First-principles data

gas-phase reaction SiF3(OtBu) → SiF3(OH) + Me2C=CH2 by CCSD(T)//PBE0-D3(BJ) (remark: not checked against measurements) → one-step activation enthalpy at 298 K 215.2 kJ mol⁻¹